Simulation summary

compound  space group  system  functional  remark  apparent carrier concentration from the magnitude of the mean Hall coefficient at 295 K [×10²² cm⁻³]  Hall mobility per nm of mean free path at 295 K [cm²/(V s)]
scandium monogermanide  #63  geometry optimized at the r²SCAN level, axis convention c < a < b  r2SCAN + Boltzmann transport with a constant mean free path  this method missed its lab check; so anisotropic that a polycrystal's value can lie far from the mean  2.39  1.65
Sr2Pd  #62  DFT-r2SCAN optimised structure, b_0 < a_0 < c_0  HSE06 + Boltzmann transport with a constant mean free path  the same calculation in r2SCAN missed its lab check  0.542  3.06
Ti2ReB2  P4/mbm  r2SCAN structure  HSE06 + Boltzmann transport with a constant mean free path  the same calculation in r2SCAN missed its lab check; so anisotropic that a polycrystal's value can lie far from the mean  2.55  1.25
Ba3Pb5  Cmcm  r2SCAN structure, axes b < a < c  HSE06 + Boltzmann transport with a constant mean free path  the same calculation in r2SCAN missed its lab check  3.85  0.422
La2Ni2In  #127  relaxed using the r2SCAN functional  HSE06 + Boltzmann transport with a constant mean free path  the same calculation in r2SCAN missed its lab check; the mean Hall coefficient's sign depends on the scattering that is assumed  2.72  1.37
LuRu2Si2  #139  relaxed using the r2SCAN functional  PBEsol + Boltzmann transport with a constant mean free path  the same calculation in r2SCAN missed its lab check  4.32  1.12
Zr3As2  #62  crystal structure from r²SCAN, cell edges b, c, a in order of increasing length  r2SCAN + Boltzmann transport with a constant mean free path  this method missed its lab check; the bands' parts of the mean Hall coefficient nearly cancel, so unequal scattering could change even its sign  2.05  0.968
Li2Sr3  #136  relaxed using the r2SCAN functional  PBEsol + Boltzmann transport with a constant mean free path  the same calculation in r2SCAN missed its lab check; the structure isn't fully relaxed; the mean Hall coefficient's sign depends on the scattering that is assumed  1.74  1.00